Q: What does r2SCAN+rVV10 give for the reaction O-[C6H15Si]* + MoCl5 → O-MoCl4* + [C6H15Si]Cl at a full inhibitor layer of butyl(dimethylamino)dimethylsilane (bound by SiMe2(nBu)(NMe2) + H* → SiC6H15* + C2H7N; 2.1 per nm²) on a-SiO2 with a surface OH coverage of 4.1 per nm² (supercell area of 1.45 nm²) (remark: an unconfirmed saddle; one patch of a glass that a learned potential made; the slab has a lower form)?
A: The Bader net atomic charge of the reacting O at the saddle point is -1.54 e, the Bader net atomic charge of the reacting Si at the saddle point is 2.87 e, the Bader net atomic charge of the reacting Mo at the saddle point is 2.16 e and the Bader net atomic charge of the reacting Cl at the saddle point is -0.56 e.

Q: What does LC-ωPBE-D3(BJ)/SMD//B3LYP-D4 give for Ge–H bond scission by OH⁻(aq) in the SiGe model cluster GeH2(SiH3)–H (3 extra explicit H2O, [etchant] = 1 M, direct route, no adduct) (remark: this method missed its lab check; the change with temperature is unreliable; ωB97M-V's barriers for Ge and SiGe are far above those from measured etch rates)?
A: The decadic logarithm of the Eyring–Polanyi rate per bond in s⁻¹ at 80 °C with etchant at 1 mol dm⁻³ is -7.3.

Q: What does DFT (r2SCAN) give for the extrinsic stacking fault on (111) in GaP in F-43m (remark: not checked against measurements)?
A: The fault energy per unit area is 43.2 mJ/m² and the unrelaxed fault energy is 45.2 mJ/m².

Task: estimate the r2SCAN+rVV10 result for the reaction Si-O + NH3 → Si-NH2 + H-O of one molecule with one Si-O bond in a-SiO_x with x = 1.75 (simulation cell: Si40O70) (for one 1.63 Å Si–O bond chosen for its low-energy transition state, attacked Si coordinated by 4 O, leaving O by 2 Si, Si–O–Si angle 140°) (remark: barely checked against measurements; the glass is a bond-switching model; probably about 0.2 eV too low, to judge by coupled cluster on molecules).
Answer: E(TS) − E(free molecule) − E(empty glass) 0.42 eV and ΔE‡ relative to the molecule's lowest minimum beside the bond 1.04 eV

Q: What does LAK on r2SCAN geometries give for an O atom (bonded to 1 Ga and 3 Zn; 3.41 Å from the defect) at an O vacancy (charge +2; the missing O was bonded to 1 In, 1 Ga and 1 Zn; nearest metals In at 2.3 Å, Zn at 2.4 Å, Ga at 2.8 Å, In at 3.1 Å and Ga at 3.4 Å) in low-density non-crystalline InGaZnO4 (mass density 5.24 g/cm³) (remark: such values missed their lab check; a learned potential made the glass)?
A: The ¹⁷O QCC (C_Q) is 1.85 MHz.

Task: estimate the PBEsol on rescaled r2SCAN geometries result for brittle cleavage on a (111) plane containing an interstitial hydrogen layer in Rh (rhodium metal) in Fm-3m (4.0 H atoms/nm² (1 per 4 primitive surface cells), charge-neutral supercell, cleaved between atomic layers 2.19 Å apart) (remark: not checked against measurements; may be of another magnetic state).
Answer: change in rigid work of separation per H atom relative to the pure crystal -0.70 eV, maximum traction under rigid separation (estimated at the r2SCAN peak-traction opening) 35.1 GPa and relative change in peak traction compared with the pure crystal, estimated at the r2SCAN peak opening -7.3 %

Q: What does transition-state theory on ωB97M-V//r2SCAN+rVV10 with a CCSD(T) cluster correction give for the reaction H* + H* → H2(g) (recombinative desorption; both atoms leave one Ge atom) with both atoms from the first of two neighbouring top atoms that aren't dimerised (GeH-H and GeH-H) on Ge(001)-(2×1):H at an in-plane strain of +1.5% (surface supercell of 2.64 nm²) (remark: r2SCAN+rVV10 missed its lab check on barriers)?
A: The log10 of the rate coefficient for crossing the barrier, in s⁻¹, at 300 °C is -1.8, the log10 of the rate coefficient for crossing the barrier, in s⁻¹, at 400 °C is 0.5 and the log10 of the rate coefficient for crossing the barrier, in s⁻¹, at 500 °C is 2.2.

Task: estimate the ωB97M-V//PBE0-D3(BJ) result for the gas-phase reaction MoOCl3 + SiH4 → Mo(O)HCl2 + SiH3Cl (remark: not checked against measurements).
Answer: ΔrH(298 K) -1.2 kJ/mol, ΔG_rxn at 298 K and 1 bar -5 kJ/mol, ΔG_rxn at 500 K and 1 bar -9 kJ/mol and ΔG_rxn at 700 K and 1 bar -14 kJ/mol

Task: estimate the HSE06-D3//r2SCAN+rVV10 result for AlMe2Cl adsorbed on hydroxylated rutile SnO2(110), with 4.7 terminal OH and 4.7 bridging OH per nm² (molecular adsorption, coverage 0.78 nm⁻²) (remark: not checked against measurements; depends on the slab's thickness; at best metastable, as a reacted form is lower in r2SCAN+rVV10; a bond of the surface opens).
Answer: Ead with ½ E([AlMe2Cl]2) as the gas-phase reference -1.26 eV

Task: estimate the ωB97M-V//ωB97X-D3(BJ) result for the gas-phase dissociative electron attachment e⁻ + SiCl2(C2H4) → SiCl(C2H4) + Cl⁻ (remark: not checked against measurements).
Answer: Eth (thermochemical, 0 K) 0.96 eV

Q: What does ωB97M-V//ωB97X-D3(BJ) give for the electron-induced dipolar dissociation of gaseous TaF3Cl2 into F⁻ and TaF2Cl2⁺ (remark: not checked against measurements)?
A: The Eth (thermochemical, 0 K) is 9.77 eV.

Q: What does B2GP-PLYP-D3(BJ)//ωB97X-D3(BJ) give for the B⁺ + NH3 + 2e⁻ product channel in the electron ionization of gas-phase B(NH3) (remark: not checked against measurements; the neutral has a lower form)?
A: The Eth (thermochemical, 0 K) is 8.98 eV.